Calculated properties

We ran LDA on W₆Lu₃LaO₂₄ [P1] (remark: doubtful: it includes the strain energy of another functional's geometry) and found that its energy of mixing from La2W3O12 and Lu2W3O12 in the C2/c structure is 7.336 meV/atom.
We ran r2SCAN on the (110) surface of TiRu5Si4 [P4/mmm] (4.2 Å film) and found that its calculated band gap is 0.0 eV.